Formula, Case, Functional, Remark, Result
α-cristobalite SiO₂(101) with 4.9 Q3 silanols (single Si-OH) per nm², "reaction O-Fe(C5H5)* + H2S → O-Fe(SH)* + CpH (co-reactant's ligand exchange; following O-H* + FeCp2 → O-Fe(C5H5)* + CpH; the grafted Fe is bonded to one O and one OH of the surface), cell cross-section 1.63 nm² parallel to the surface", rev-vdW-DF2//r2SCAN+rVV10, r2SCAN+rVV10 missed its lab check on barriers, "Ea from the adsorbed state 0.56 eV; transition-state energy relative to the separated reactants 0.08 eV; backward barrier from the adsorbed products 0.96 eV; overall activation energy, largest rise from any state to a later one, with desorption included 1.04 eV"
Ge(111):H (1 H per top Ge), "etch step (*Ge)GeH3 + HCl(g) → *GeH + GeH3Cl(g) (HCl breaking the last Ge-Ge back bond), computational cell spanning 1.25 nm² in the surface plane", r2SCAN+rVV10, this method missed its lab check on barriers, "Ea (from the adsorbed state) 1.51 eV; transition-state energy relative to the separated reactants 1.38 eV; backward barrier from the surface-bound products 1.65 eV; overall activation energy (maximum energy rise from any state to any later state, desorption included) 1.51 eV"